Simulation summary

We ran DFT (r2SCAN) on monoclinic intermetallic CaNiCu11 (No. 12) and found that its reflectance (450 nm) is 57 %, its reflectance (550 nm) is 63 %, its reflectance (633 nm) is 66 % and its reflectance (650 nm) is 67 %.
We ran DFT (r2SCAN) on Y4Si7 (Pmm2) and found that its electrons per atom (filled shells, Y 4d) is 2.3, its band centre from the Fermi level (filled shells, Y 4d) is -2.85 eV, its electrons per atom (filled shells, Si 3p) is 2.9 and its band centre from the Fermi level (filled shells, Si 3p) is -4.10 eV.
When Mn2FeAl (Pmmm) is calculated with DFT (r2SCAN), the electrons per atom (filled shells, Mn 3d) is 5.7, the band centre from the Fermi level (filled shells, Mn 3d) is -2.61 eV, the electrons per atom (filled shells, Fe 3d) is 6.8, the band centre from the Fermi level (filled shells, Fe 3d) is -2.43 eV, the electrons per atom (filled shells, Al 3p) is 2.7 and the band centre from the Fermi level (filled shells, Al 3p) is -3.49 eV.
We ran r2SCAN+rVV10 on hexagonal Bi2Nb3Se6 (bismuth niobium selenide) (No. 193) and found that its unscreened plasma energy of free electrons is 2.10 eV, its lowest plasmon is 19.30 eV, its sunlight absorbed by an opaque piece is 60 %, its daylight through a 10 nm film is 36 %, its width of hyperbolic range is 0.00 eV and its mean interband ε2 from 800 to 2500 nm is 8.7.
When orthorhombic intermetallic V6W5Ru (No. 71) is calculated with DFT (r2SCAN), the resistivity times mean free path along worst axis is 9.51 ×10⁻¹⁶ Ω m².
When monoclinic CdPbSrO2Br2 (No. 8) is calculated with DFT (r2SCAN), the gap slope with pressure is -7.5 meV/GPa, the calculated gap slope with log volume is 0.29 eV, the calculated least direct gap slope with log volume is 0.00 eV and the hydrostatic bulk modulus is 38.5 GPa.
We ran DFT (r2SCAN) on tetragonal CaMg2MnS4 (calcium magnesium manganese sulfide) (No. 139) and found that its electrons per atom (filled shells, Mn 3d) is 5.3, its band centre from the valence band top (filled shells, Mn 3d) is -2.53 eV, its electrons per atom (filled shells, S 3p) is 5.4 and its band centre from the valence band top (filled shells, S 3p) is -2.75 eV.
When NaMnSi2O6 (C2/c) is calculated with r2SCAN+U, the Curie temperature is 17 K, the mean field temperature is 24 K, the Curie Weiss temperature is 24 K, the magnon bandwidth is 5.3 meV, the spin wave stiffness is 12 meV Å² and the exchange stiffness is 0.18 pJ/m.
We ran DFT (r2SCAN) on orthorhombic intermetallic Zr6TaIn5 (No. 65) and found that its calculated band gap is 0.00 eV.
We ran DFT (r2SCAN) on monoclinic PbBi2F8 (lead bismuth fluoride) (No. 12) and found that its mean Bader charge (Pb) is 1.67 e, its mean Bader charge (Bi) is 2.28 e and its mean Bader charge (F) is -0.78 e.
We ran r2SCAN shifted to the HSE06 gap on monoclinic Ca2ScPuN4 (calcium scandium plutonium nitride) (No. 10) and found that its refractive index at long wavelengths is 2.73, its electronic permittivity is 7.46, its refractive index at 589 nm is 3.14, its birefringence at long wavelengths is 0.450, its birefringence at 589 nm is 0.714 and its onset of direct absorption at 1 per μm is 1.89 eV.
When monoclinic Cs3GdO3 (cesium gadolinium oxide) (No. 12) is calculated with r2SCAN+rVV10, the net magnetic moment is 0.00 μB/atom.
When monoclinic MgCd2O3 (magnesium cadmium oxide) (No. 9) is calculated with hybrid DFT (HSE06), the calculated least direct gap is 2.01 eV and the calculated band gap with spin-orbit coupling is 2.00 eV.
We ran DFT (r2SCAN) on Pt2Mo-type Ni2V and found that its shear modulus is 94.6 GPa, its Young's modulus is 250 GPa, its Poisson ratio is 0.32, its density is 8.39 g/cm³, its hydrostatic bulk modulus is 235 GPa and its universal anisotropy index is 1.8.
We ran r2SCAN+rVV10 on monoclinic C16H12N2S2 (No. 11) and found that its shear modulus is 7.2 GPa, its Young's modulus is 18.6 GPa, its Poisson ratio is 0.29, its density is 1.59 g/cm³, its hydrostatic bulk modulus is 13.9 GPa and its universal anisotropy index is 5.8.
When triclinic CuNpO8Te2 (No. 2) is calculated with r2SCAN+U+rVV10, the electrons per atom (filled shells, Te 5s) is 1.4, the band centre from the valence band top (filled shells, Te 5s) is -7.94 eV, the electrons per atom (filled shells, Te 5p) is 1.8, the band centre from the valence band top (filled shells, Te 5p) is -4.27 eV, the electrons per atom (filled shells, O 2p) is 4.8 and the band centre from the valence band top (filled shells, O 2p) is -2.76 eV.